1. surface-bound TiHI$_3$ on aluminum-terminated Al$_3$Ti(110): rev-vdW-DF2 d$_{min}$(Ti_ads-Ti_surf) 2.75 Å, shortest adsorbate-to-substrate Ti–Al bond distance 2.81 Å, shortest adsorbate-to-substrate H–Al bond distance 1.73 Å, shortest adsorbate-to-substrate I–Al bond distance 2.73 Å, Ti-H bond length of the adsorbed species 1.84 Å, max. Ti-I bond length (adsorbate) 2.87 Å
2. Ti(CH3C(CH3)O) adsorbed on Al-terminated γ-TiAl(110): rev-vdW-DF2 d$_{min}$(Ti_ads-Ti_surf) 2.46 Å, shortest adsorbate-to-substrate Ti–Al bond distance 2.66 Å, shortest adsorbate-to-substrate C–Al bond distance 2.32 Å, shortest adsorbate-to-substrate O–Al bond distance 1.94 Å, max. Ti-C bond length (adsorbate) 2.54 Å, longest C-C bond length in the adsorbate 1.53 Å
3. TiCl$_4$ adsorbed at the bare TiN(111) surface terminated by Ti atoms, molecular adsorption, coverage 1.08 nm⁻²: rev-vdW-DF2 (remark: partly dissociated, with a bond stretched by over 18%; may include a change of the slab's magnetic state; at best metastable, as a reacted form is lower in r2SCAN+rVV10) shortest bond from adsorbed Ti to substrate Ti 2.46 Å
4. TiBr$_4$/C54-TiSi$_2$(111) (Si termination, Ti precoverage 17.6 nm⁻²), 1.36 nm² surface supercell: rev-vdW-DF2 (remark: the program warned about an electronic state; it may split as it lands) d$_{min}$(Ti_ads-Ti_surf) 2.69 Å, shortest adsorbate-to-substrate Br–Ti bond distance 2.52 Å, max. Ti-Br bond length (adsorbate) 2.81 Å